Compound & Symmetry & System & Method & Remark & Result \\
\hline
HfZrCo2Au2Zn2 & P-4m2 & - & HSE06 & doubtful: it includes the strain energy of another functional's geometry & formation energy from the elements -0.44 eV atom⁻¹ \\
SrCu2O2 & I41/amd & +1.5% uniaxial strain along [110] & r2SCAN & - & reciprocal of the direction-averaged inverse hole effective mass 0.805 mₑ; energy relative to the unstrained structure 0.570 meV/atom; uniaxial stress (tension positive) 0.854 GPa \\
Pb3Mg2Se5 & R-3m & - & HSE06 & - & calculated smallest direct gap 1.102 eV \\
Cd2Hg3S4Se & Imm2 & - & r2SCAN & - & effective mass of electrons 0.04 mₑ \\
Hf2RuPt3Si4 & P-4m2 & under an applied pressure of 15 GPa & LAK & - & average DOS within approximately ±0.2 eV of the Fermi level 0.299 states/eV per atom \\
Al4SiC4 & P63mc & under an applied pressure of 4.5 GPa & PBEsol & - & reciprocal of the direction-averaged inverse hole effective mass 1.097 mₑ \\
V3Cr3Sb2 & R32 & - & WC & - & average DOS within approximately ±0.2 eV of the Fermi level 0.812 states/eV per atom \\
PuPt & Cmcm & - & PBEsol & - & mean atomic volume 21.7 Å³ per atom \\
Nb6V & R-3 & (0001) biaxial strain, ε = +0.75% & r2SCAN & - & calculated band gap 0.00 eV \\
SbN9 & R-3 & under an applied pressure of 1 GPa & PET-OMAD-S+D3(BJ) (machine-learned potential) & - & mean atomic volume 12.6 Å³ per atom \\
Hf3Mo2C2N3 & R3m & under an applied pressure of 5 GPa & r2SCAN & - & average DOS within approximately ±0.2 eV of the Fermi level 0.352 states/eV per atom \\
V3Mo5 & Im-3m & - & r2SCAN & - & mean atomic volume 14.7 Å³ per atom \\
Mn2Al & I4/mmm & -0.5% biaxial strain in the (110) plane & r2SCAN & - & lattice parameter along the a axis 2.772 Å; lattice constant c 8.757 Å; mass per unit volume 6.756 g/cm³; average nearest-neighbor distance 2.385 Å; d_min(Al–first shell) 2.494 Å; longest center-to-vertex distance in the Al coordination polyhedron 2.826 Å \\
1T-ZrTe2 & - & +1% [11-20] uniaxial strain & PBEsol & - & average DOS within approximately ±0.2 eV of the Fermi level 0.322 states/eV per atom; mean carrier speed at the Fermi energy 4.315 10⁵ m/s \\
AgCu & R-3m & - & SCAN+rVV10 & - & mean atomic volume 14.3 Å³ per atom \\
W2Mo2NbCrC6 & Cm & (001) biaxial strain, ε = -3.6% & PET-OMAD-S (machine-learned potential) & - & energy relative to the unstrained structure 63.34 meV/atom; average in-plane normal stress (+ tensile, − compressive) -29.55 GPa \\